First-principles data

Crystal	Space group	System	Theory	Remark	Result
tetragonal Li-Zn compound Li8Zn	No. 139	-	AM05	without LO-TO splitting	highest-frequency Γ mode without LO–TO splitting 369 cm^-1
rhombohedral Hf4Cr3C2N5	No. 160	-	GGA-PBEsol	-	cell volume per atom 10.3 Å³ per atom
Mo2Ag2CoAl3	P4mm	-	PET-OMat-S (machine-learned potential)	-	lowest Γ-point phonon frequency excluding acoustic modes (imaginary reported as negative) 92.49 cm^-1
tetragonal barium aluminum zirconium oxide (BaAl2ZrO6)	No. 123	-	mBJ	-	calculated bandgap energy 2.49 eV
orthorhombic niobium nickel silicide (NbNiSi)	No. 74	-	MACE-MPA-0 (machine-learned potential)	-	cell volume per atom 13.3 Å³ per atom
orthorhombic tantalum tungsten molybdenum selenide (TaWMo2Se8)	No. 44	-	TM	-	calculated bandgap energy 0.00 eV
orthorhombic Mn-Fe-Pb compound MnFe2Pb3	No. 65	-	r2SCAN meta-GGA	-	density 10.24 g/cm^3; mean nearest-neighbor separation 2.793 Å; lattice parameter a 5.511 Å; cell length b 9.733 Å; unit-cell edge length c 4.764 Å; average Pb-site bond length (6 nearest neighbors) 2.843 Å
monoclinic strontium magnesium phosphide (Sr3Mg2P4)	No. 12	+2% biaxial strain in the (100) plane	r2SCAN meta-GGA	-	maximum distance from Sr to its first-shell neighbors 3.679 Å; lattice strain Δd/d_0 of the (100) planes -0.875 %
trigonal Ta-Mo-Ir-Ni compound Ta2MoIr8Ni	No. 156	-	PET-OMat-S (machine-learned potential)	-	lowest Γ-point phonon frequency excluding acoustic modes (imaginary reported as negative) -101.0 cm^-1
Zn4GaAlO7	P63/mmc	-	HSE03	-	calculated bandgap energy 2.66 eV
tetragonal Zr-Ag-Sn compound ZrAgSn	No. 139	-	WC	-	D(E) averaged from about 0.2 eV below to about 0.2 eV above E_F 0.329 states/eV per atom
tetragonal strontium magnesium platinum silicide (SrMg2Pt4Si4)	No. 121	at 5 GPa	rev-vdW-DF2	-	D(E) averaged from about 0.4 eV below to about 0.4 eV above E_F 0.282 states/eV per atom
NbRu5Ge4	P4/mmm	-	HSEsol	-	D(E) averaged from about 0.2 eV below to about 0.2 eV above E_F 0.319 states/eV per atom
cubic CaGeS2	No. 227	-	vdW-DF3-opt2	-	ΔE_f -1.32 eV per atom
tetragonal Ga2SiSe	No. 122	-	MACE-MPA-0+D3(BJ) (machine-learned potential)	-	incompressibility 62 GPa
orthorhombic CTe2	No. 64	at 0.5 GPa	r²SCAN+D4	-	calculated bandgap energy 0.46 eV
tetragonal Cu-Pb compound Cu7Pb	No. 139	-	HSE06 hybrid DFT	doubtful: it relaxed to a cell whose proportions differ from the given one's by over 8%; without LO-TO splitting	highest-frequency Γ mode without LO–TO splitting 207 cm^-1
Heusler FeCo2In	No. 225	-	r²SCAN+SOC	-	magnetic moment per atom 1.37 μB per atom
monoclinic AuAs3O6	No. 10	-	TM	-	electron effective mass m* 0.63 m₀
InPd6Te	P4/mmm	-	r²SCAN+SOC	-	cell volume per atom 16.3 Å³ per atom
InB2N3	P63/m	at 2 GPa	r²SCAN+rVV10	-	lattice parameter a 4.870 Å; unit-cell edge length c 6.152 Å; density 4.690 g/cm^3; mean nearest-neighbor separation 1.557 Å; min. N–1NN distance 1.462 Å; maximum distance from N to its first-shell neighbors 1.466 Å
InB3N3P	Amm2	-	HSEsol	-	calculated bandgap energy 0.00 eV
rhombohedral GaAl3P3Bi	No. 160	-	GGA-PBEsol	-	lowest Γ-point phonon frequency excluding acoustic modes (imaginary reported as negative) 70.75 cm^-1
cubic manganese ruthenium rhodium germanide (MnRuRhGe)	No. 216	-2% biaxial strain in the (001) plane	DFT-LDA	-	magnetic moment per atom 1.00 μB per atom